Calculated properties

Task: estimate the HSE06 hybrid DFT result for HgSn2S5 (P21/m).
Answer: calculated bandgap 0.97 eV

Task: estimate the G0W0 with spin-orbit coupling result for GaGeSe (R-3m).
Answer: calculated bandgap 1.26 eV

Task: estimate the HSE06 hybrid DFT result for AcOI (P4/nmm).
Answer: calculated bandgap 4.80 eV

Task: estimate the optB86b-vdW result for monoclinic AlNbO4.
Answer: calculated bandgap 3.55 eV

Q: What does r²SCAN+rVV10 give for GeBrF (P212121)?
A: The calculated bandgap is 3.35 eV.

Q: What does r2SCAN meta-GGA give for Sn4AsSe3 (R-3m)?
A: The calculated bandgap is 0.00 eV.

Q: What does HSE06+D3 give for Cu2HgBr2 (I4/mmm)?
A: The calculated bandgap is 2.01 eV.

Q: What does HSE06 hybrid DFT give for K2PdPt2Se4 (Fmmm)?
A: The calculated bandgap is 1.23 eV.

Task: estimate the r2SCAN meta-GGA result for Zr5Ge3C (P6_3/mcm).
Answer: calculated bandgap 0.00 eV

Q: What does r2SCAN meta-GGA give for LiTlSb2 (P4/mmm)?
A: The calculated bandgap is 0.00 eV.

Task: estimate the HSE06 hybrid DFT result for NaLiSb2Te4 (R-3m).
Answer: calculated bandgap 1.13 eV

Q: What does HSE06 hybrid DFT give for ScCl3 (R-3)?
A: The calculated bandgap is 5.16 eV.

Task: estimate the HSE06 hybrid DFT result for LiAlH4 (P21/c).
Answer: calculated bandgap 4.71 eV

Q: What does vdW-DF-cx give for BiAsF6 (R3)?
A: The calculated bandgap is 5.28 eV.

Task: estimate the HSE06 hybrid DFT result for SrMgSn (Pnma).
Answer: calculated bandgap 0.00 eV

Task: estimate the r2SCAN meta-GGA result for LiCd (Pm-3m).
Answer: calculated bandgap 0.00 eV